According to r²SCAN, an O atom (bonded to 1 In and 2 Ga; 3.13 Å from the defect) at an O vacancy (charge +2; the missing O was bonded to 2 In and 1 Ga; nearest metals Ga at 2.3 Å, In at 2.5 Å, In at 2.6 Å, Zn at 2.9 Å and In at 3.1 Å) in amorphous mixed oxide of indium, gallium and zinc in the atomic proportions 3:2:1 (remark: such values missed their lab check; a learned potential made the glass) has a NQCC C_Q for ¹⁷O of 3.94 MHz and an electric-field-gradient (EFG) asymmetry η of 0.80.
According to r²SCAN, an O atom (bonded to 1 Ga and 3 Zn; 3.53 Å from the defect) at an O vacancy (charge +2; the missing O was bonded to 1 Ga and 2 Zn; nearest metals Ga at 2.4 Å, Zn at 2.7 Å, Zn at 2.7 Å, Zn at 2.7 Å and Zn at 2.8 Å) in a-Ga-Zn-O (cation ratio Ga:Zn = 1:5) (remark: such values missed their lab check; a learned potential made the glass) has a NQCC C_Q for ¹⁷O of 4.29 MHz and an electric-field-gradient (EFG) asymmetry η of 0.74.
According to r²SCAN, an O atom (bonded to 3 Ga; 2.92 Å from the defect) at interstitial H (charge +1; as a hydroxyl; nearest metals Ga at 2.5 Å, Ga at 2.6 Å, In at 2.8 Å, Ga at 2.8 Å and Ga at 2.8 Å) in a-In-Ga-O (cation ratio In:Ga = 1:5) (remark: such values missed their lab check; a learned potential made the glass; includes a lasting rearrangement of the glass) has a NQCC C_Q for ¹⁷O of 5.55 MHz and an electric-field-gradient (EFG) asymmetry η of 0.29.
According to LAK on r2SCAN geometries, an O atom (bonded to 3 Ga; 2.99 Å from the defect) at interstitial H (charge +1; as a hydroxyl; nearest metals Ga at 2.3 Å, In at 2.7 Å, Ga at 3.1 Å, In at 3.3 Å and Ga at 3.3 Å) in a-In-Ga-O (cation ratio In:Ga = 1:2) (remark: such values missed their lab check; a learned potential made the glass) has a NQCC C_Q for ¹⁷O of 5.21 MHz.
According to r²SCAN, an O atom (bonded to 3 In and 1 Ga; 2.73 Å from the defect) at an O vacancy (charge +2; the missing O was bonded to 3 In and 1 Ga; nearest metals In at 2.2 Å, Ga at 2.2 Å, In at 2.3 Å, In at 2.5 Å and In at 3.3 Å) in amorphous In-Ga oxide (In:Ga = 3:1) (remark: such values missed their lab check; a learned potential made the glass; the structure isn't a minimum in HSE06) has a NQCC C_Q for ¹⁷O of 2.13 MHz and an electric-field-gradient (EFG) asymmetry η of 0.43.
At the LAK on r2SCAN geometries level, an O atom (bonded to 3 Ga; 2.91 Å from the defect) at an O vacancy with one H 2.5 Å away (charge +1; as H on metal; the missing O was bonded to 3 Ga; the metals nearest to the vacant site are Ga at 1.8 Å, Ga at 2.2 Å, Ga at 2.3 Å, Zn at 2.8 Å and Ga at 3.1 Å) in amorphous In-Ga-Zn oxide (In:Ga:Zn = 1:4:1) (remark: such values missed their lab check; a learned potential made the glass) shows a NQCC C_Q for ¹⁷O of 4.85 MHz.
According to LAK on r2SCAN geometries, an O atom (bonded to 4 In at 2.08 to 2.37 Å) in a-In-Ga-O (cation ratio In:Ga = 2:1) (pristine structure from quench run 4) (remark: such values missed their lab check; a learned potential made the glass) has a NQCC C_Q for ¹⁷O of 2.07 MHz.
At the r²SCAN level, an O atom (bonded to 3 Ga; 3.14 Å from the defect) at interstitial H (charge +1; as a hydroxyl; nearest metals Ga at 2.3 Å, Ga at 2.8 Å, Ga at 2.9 Å, Zn at 2.9 Å and Ga at 3.1 Å) in a-Ga-Zn-O (cation ratio Ga:Zn = 5:1) (remark: such values missed their lab check; a learned potential made the glass) shows a NQCC C_Q for ¹⁷O of 5.24 MHz and an electric-field-gradient (EFG) asymmetry η of 0.26.
According to LAK on r2SCAN geometries, an O atom (bonded to 2 Ga and 1 Zn; 2.58 Å from the defect) at interstitial H (charge -1; as H on metal; nearest metals Ga at 1.6 Å, Ga at 2.7 Å, Zn at 2.7 Å, Zn at 3.0 Å and Zn at 3.3 Å) in amorphous In-Ga-Zn oxide (In:Ga:Zn = 1:2:1) (remark: such values missed their lab check; a learned potential made the glass; usually not the lowest form at this charge) has a NQCC C_Q for ¹⁷O of 4.36 MHz.
At the r²SCAN level, an O atom (bonded to 4 Zn; 2.59 Å from the defect) at an O vacancy holding one H (charge -1; as H on metal; the missing O was bonded to 4 Zn; nearest metals Zn at 1.7 Å, Zn at 1.8 Å, Zn at 1.9 Å, Zn at 2.1 Å and Zn at 3.2 Å) in a-In-Zn-O (cation ratio In:Zn = 1:5) (remark: such values missed their lab check; a learned potential made the glass; it may ionize in a larger cell; metals trap two of the electrons, and in HSE06 such forms are almost never as stable as charge +1; the sign means little, as η is near 1) shows a NQCC C_Q for ¹⁷O of -2.26 MHz and an electric-field-gradient (EFG) asymmetry η of 0.92.
According to r²SCAN, an O atom (bonded to 2 Ga and 1 Zn; 3.03 Å from the defect) at an O vacancy (charge 0; the missing O was bonded to 2 Ga and 2 Zn; nearest metals Zn at 1.6 Å, Zn at 1.6 Å, Ga at 1.9 Å, Ga at 2.5 Å and Ga at 3.5 Å) in a-Ga-Zn-O (cation ratio Ga:Zn = 2:1) (remark: such values missed their lab check; a learned potential made the glass) has a NQCC C_Q for ¹⁷O of 5.14 MHz and an electric-field-gradient (EFG) asymmetry η of 0.82.
According to r²SCAN, an O atom (bonded to 2 In and 2 Zn; 3.95 Å from the defect) at an O vacancy (charge +2; the missing O was bonded to 1 In and 3 Zn; nearest metals Zn at 1.6 Å, Zn at 2.2 Å, Zn at 2.2 Å, In at 3.2 Å and In at 3.3 Å) in amorphous In-Zn oxide (In:Zn = 1:2) (remark: such values missed their lab check; a learned potential made the glass; includes a lasting rearrangement of the glass) has a NQCC C_Q for ¹⁷O of -1.71 MHz and an electric-field-gradient (EFG) asymmetry η of 0.12.
At the LAK on r2SCAN geometries level, an O atom (bonded to 1 In and 3 Zn; 2.69 Å from the defect) at an O vacancy with one H 3.7 Å away (charge -1; as H on metal; the missing O was bonded to 1 In and 2 Zn; the metals nearest to the vacant site are Zn at 1.7 Å, In at 1.8 Å, Zn at 1.8 Å, Zn at 3.0 Å and In at 3.4 Å) in a-In-Zn-O (cation ratio In:Zn = 2:1) (remark: such values missed their lab check; a learned potential made the glass; it may ionize in a larger cell; metals trap two of the electrons, and in HSE06 such forms are almost never as stable as charge +1) shows a NQCC C_Q for ¹⁷O of 2.32 MHz.
According to LAK on r2SCAN geometries, an O atom (of a hydroxyl; neighbours Zn at 2.05 Å (which has 5 O), Zn at 2.09 Å (5 O), In at 2.27 Å (6 O); H at 1.014 Å; 1.01 Å from the defect) at interstitial H (charge -1; as a hydroxyl; nearest metals Zn at 2.2 Å, In at 2.4 Å, In at 2.6 Å, Zn at 2.7 Å and Zn at 2.8 Å) in amorphous mixed oxide of indium, gallium and zinc in the atomic proportions 2:1:3 (remark: such values missed their lab check; a learned potential made the glass; it may ionize in a larger cell; metals trap two of the electrons, and in HSE06 such forms are almost never as stable as charge +1) has a NQCC C_Q for ¹⁷O of -4.24 MHz and an electric-field-gradient (EFG) asymmetry η of 0.21.
At the LAK on r2SCAN geometries level, an O atom (bonded to 2 In, 1 Ga and 1 Zn; 2.63 Å from the defect) at an O vacancy holding two H (charge +2; as one H on metal and a hydroxyl; the missing O was bonded to 1 In, 1 Ga and 2 Zn; nearest metals Zn at 2.0 Å, Zn at 2.0 Å, In at 2.2 Å, Ga at 2.4 Å and Zn at 3.4 Å) in amorphous In-Ga-Zn oxide (In:Ga:Zn = 1:1:2) (remark: such values missed their lab check; a learned potential made the glass) shows a NQCC C_Q for ¹⁷O of 1.93 MHz.
At the r²SCAN level, an O atom (bonded to 3 In and 1 Ga; to 2 In and 1 Ga without the defect; 1.89 Å from the defect) at an O vacancy holding one H (charge -1; as H on metal; the missing O was bonded to 2 In and 1 Ga; nearest metals In at 2.0 Å, Ga at 2.2 Å, In at 2.3 Å, In at 3.4 Å and Ga at 3.6 Å) in amorphous mixed oxide of indium, gallium and zinc in the atomic proportions 3:1:1 (remark: such values missed their lab check; a learned potential made the glass; metals trap two of the electrons, and in HSE06 such forms are almost never as stable as charge +1) shows a NQCC C_Q for ¹⁷O of -3.21 MHz and an electric-field-gradient (EFG) asymmetry η of 0.83.